Calculated properties

Within PET-OMat-S (machine-learned potential), FeO$_4$Se in Cmcm, orthorhombic (remark: not the ground state; doubtful: it relaxed to a cell whose proportions differ from the given one's by over 8%) is found to have a mean atomic volume of 12.0 Å3/atom.
Within DFT (PBE), LaPtSi in I4$_1$md, tetragonal is found to have a mean atomic volume of 22.6 Å3/atom.